[DFT-HSE06] baddeleyite-type HfO2, F_O-Zr_Hf pair, ground-state structure at each charge state q (remark: not checked against measurements): hydrostatic strain-induced shift in formation energy for charge state q = -1 at ΔV/V = -1.5%, with E_F at the valence band maximum = 104 meV, hydrostatic strain-induced shift in formation energy for charge state q = -1 at ΔV/V = +1.5%, with E_F at the valence band maximum = -82 meV, E_form(ε_biax = -2%) − E_form(ε_biax = 0), (001) plane, q = -1, E_F = E_V = 240 meV, E_form(ε_biax = +2%) − E_form(ε_biax = 0), (001) plane, q = -1, E_F = E_V = -228 meV, strain-induced shift in formation energy for charge state q = -1 with E_F at the valence band maximum, uniaxial stress along [100], ε = -1% = 89 meV, strain-induced shift in formation energy for charge state q = -1 with E_F at the valence band maximum, uniaxial stress along [100], ε = +1% = -88 meV
[PBEsol ΔSCF on r2SCAN+rVV10 geometries] α-cristobalite SiO2(101) surface with 4.9 single silanol groups per nm², Sb atom (in C2H6O2Sb; bonded to 2 O, and to O of the surface) of the adsorbed product of the step O-Sb(OEt)2* + H2O → O-Sb(OH)(OEt)* + EtOH (earlier: Sb(OEt)3 binds at O-H and loses OEt as EtOH), adsorbate coverage of 0.61 per nm² (remark: its lab check passed, but had no case like this; its calibration, in a metal, may not carry over; the product may have lower forms; less sure, as electrons probably drifted into a level that the hole pulls down): binding energy E_b of the antimony 3d5/2 level with respect to the vacuum level of the surface without adsorbates (calibrated to one measured line) = 536.72 eV